DFT results

Task: estimate the PET-OMat-S (machine-learned potential) result for the (100) face of tin platinum telluride (SnPtTe4) (space group C2/m) (slab thickness = 5.5 Å).
Answer: surface energy -0.01 J/m^2

Task: estimate the GGA-PBEsol result for monoclinic AlNbO4 (100) (slab thickness = 11.6 Å).
Answer: surface energy 1.44 J/m^2

Q: What does r²SCAN give for the (110) face of PtNi3 intermetallic (space group C2/m) (slab thickness = 8.8 Å) (remark: doubtful: it includes the strain energy of another functional's geometry)?
A: The surface energy is 2.25 J/m^2.

Q: What does PET-MAD-S 1.6 (machine-learned potential) give for the (10-10) face of Sc2In intermetallic (space group P6_3/mmc) (slab thickness = 17.3 Å)?
A: The surface energy is 1.39 J/m^2.

Task: estimate the GGA-PBEsol result for ordered GaP0.8As0.2 (11-20) (space group R3m) (slab thickness = 5.8 Å).
Answer: surface energy 0.88 J/m^2

Q: What does GGA-PBE give for α-CdSO4 (100) (slab thickness = 16.3 Å) (remark: doubtful: it includes the strain energy of another functional's geometry)?
A: The surface energy is 0.31 J/m^2.

Task: estimate the LDA result for HfSiSe (100) (space group P4/nmm) (slab thickness = 3.6 Å) (remark: doubtful: it includes the strain energy of another functional's geometry).
Answer: surface energy 1.28 J/m^2

Q: What does non-SCC DFTB (tight binding) give for SiC (11-20) (space group R-3m) (slab thickness = 13.9 Å)?
A: The surface energy is 2.34 J/m^2.
In experiments on SiC (hexagonal, P63mc), the mean surface energy is 3 J/m².